First-principles data

Crystal & Space group & System & Theory & Remark & Result \\
\hline
orthorhombic tridymite (SiO$_2$) & #20 & +1.6% [100] uniaxial strain & PBE & doubtful & lowest optical phonon at the zone centre (negative if imaginary) 24.74 cm⁻¹ \\
Fe$_2$PCl & #99 & - & r2SCAN+rVV10 & - & net magnetic moment 1.30 μB/atom \\
2H-WTe$_2$ & #194 & +1.5% (0001) biaxial strain, out-of-plane dimension fixed & rev-vdW-DF2 & doubtful & mean electron effective mass 0.46 m_e \\
TlAl & Cmmm & - & rev-vdW-DF2 & - & density of states within about 0.2 eV of the Fermi level 0.444 states/eV per atom; mean Fermi velocity 13.55 10⁵ m/s \\
SrPbZr2O6 & Pmm2 & +1.6% biaxial strain in the (010) plane, other dimensions held & HSE06 & - & calculated band gap 4.67 eV \\
HfZrO$_4$ & #12 & - & PBE & - & calculated smallest direct gap 4.324 eV \\
Ga4Sb3Bi & P-43m & +2.4% biaxial strain in the (001) plane & PBE & - & density 5.596 g/cm³; mean distance to the nearest neighbour 2.733 Å; shortest distance from Ga to its first shell of neighbours 2.726 Å; longest distance from Ga to its first shell of neighbours 2.781 Å; strain normal to the (001) plane -2.158 % \\
Al$_2$W$_3$ & #12 & - & AM05 & - & volume 15.3 Å³/atom \\